compound	symmetry	case	theory	remark	result
Sn0.857Nb0.143Se2	P-3m1	random alloy	HSE06	-	theoretical band gap 0.53 eV
CaBr2·6H2O	P321	O monovacancy, 3f position, fractional coordinates 0.8, 0, 0.5, optimal growth conditions for forming this defect	r2SCAN+rVV10 with HSE06 band edges	further charges may be stable	ΔHf (EF = E_VBM + Eg/2) 1.76 eV
K4BeP2	R-3m	K monovacancy, 6c site (0, 0, 0.21), most favorable growth conditions for this defect	r2SCAN+rVV10 with HSE06 band edges	further charges may be stable	energy of formation for net charge 0 with the electron chemical potential at the VBM 1.42 eV; energy of formation for net charge -1 with the electron chemical potential at the VBM 2.19 eV
LaOs2Si2	I4/mmm	(001) slab, terminated by a half-occupied layer of La, with Si beneath	r2SCAN	-	Δz of surface La (positive away from the slab center) -0.36 Å
YCu4Al8	I4/mmm	neutral Y monovacancy, Y-rich	r2SCAN	-	formation energy 2.54 eV
YCoGe	Pnma	(001) slab, Y-terminated, with Ge beneath	r2SCAN	-	work function φ 2.16 eV
Fe0.5Sn0.5Pt3	Pm-3m	random alloy	r2SCAN	-	mean magnitude of ms(Fe) inside atomic spheres 3.67 μ_B; mean magnitude of ms(Pt) inside atomic spheres 0.07 μ_B
Cr3Al	Pm-3n	(100) slab, terminated by a half-occupied layer of Cr, with Cr2Al beneath	r2SCAN	-	Δz of surface Cr (positive away from the slab center) -0.04 Å